Computed values

Task: estimate the DFT (PBEsol) result for SrCaRh4Sn4 in Cmmm (+3% uniaxial strain along [001]).
Answer: lowest zone-centre optic mode frequency (negative when imaginary) 51.98 cm⁻¹

Q: What does GFN1-xTB (tight binding) give for 2H-NbS2 (shear strain of +2.25% between the [1-100] and [0001] directions) (remark: doubtful: it relaxed to a cell whose proportions differ from the given one's by over 8%)?
A: The lowest zone-centre optic mode frequency (negative when imaginary) is 31.23 cm⁻¹.